[r2SCAN+rVV10] a single Ga adatom on Al(100): shortest distance to an Al atom at the transition state of the lowest-barrier hop = 2.68 Å, Δz from the clean surface's topmost atom, at the saddle point of the hop with the lowest activation energy = 2.19 Å, size of the adatom's Hirshfeld spin moment at the activated state of the easiest hop = 0.00 μ_B